Compound & Symmetry & Theory & Result \\
\hline
Na2PuBr6 & Pnnm & r²SCAN+rVV10 & absolute local spin moment on Pu including SOC 3.81 μ_B; net spin magnetic moment including spin–orbit interaction 3.86 μB per formula unit \\
RbAcMnSe3 & P21/m & r²SCAN+rVV10 & absolute local spin moment on Mn including SOC 4.14 μ_B \\